DFT results

We ran r2SCAN+D3(BJ) on orthorhombic C$_{2}$N$_{2}$Te$_{3}$ [Pnma] (under biaxial strain of +3.6% in the (100) plane) and found that its maximum first-shell Te–neighbour separation r$_{max}$ is 2.736 angstrom and its out-of-plane strain ε$_{⊥}$ for the (100) orientation is -2.687 %.

We ran DFT (r2SCAN) on tetragonal Mg$_{2}$GdAg [I4/mmm] (at 4.5 GPa) and found that its average volume per atom is 20 A^3/atom.

We ran DFT-PBEsol on trigonal Pb$_{3}$SnHg$_{2}$Te$_{6}$ [P3m1] and found that its formation energy per atom is -0.2 eV/atom.

We ran r2SCAN0 on cubic ScB$_{3}$N$_{4}$ [P$\bar{4}$3m] and found that its calculated direct band gap is 5.826 eV.

We ran LMBJ on orthorhombic CrRuP [Pnma] (at 2.5 GPa) and found that its calculated direct band gap is 0.425 eV.

We ran DFT (r2SCAN) on trigonal TlNiAlF$_{6}$ [P312] (under biaxial strain of +1.2% in the (0001) plane) and found that its max. atomic spin moment m$_{s}$ is 1.761 μ_B, its E$_{strain}$ is 1.223 meV per atom and its avg. in-plane stress (+ = tension) is 1.317 GPa.

When trigonal Pt$_{2}$ZrS$_{3}$Te$_{3}$ [P3m1] is calculated with rev-vdW-DF2, the electronic density of states near the Fermi level (within about 0.2 eV) is 0.495 states/eV per atom.

We ran SevenNet-0 (machine-learned potential) on CaAu3Ni2 [P6/mmm] and found that its polycrystalline shear modulus in the Voigt-Reuss-Hill approximation is 42.66 GPa, its modulus of elasticity (Hill average) is 115.5 GPa, its C$_{11}$ is 181.9 GPa, its C$_{12}$ is 96.10 GPa, its C$_{13}$ is 99.50 GPa and its C$_{33}$ is 242.2 GPa.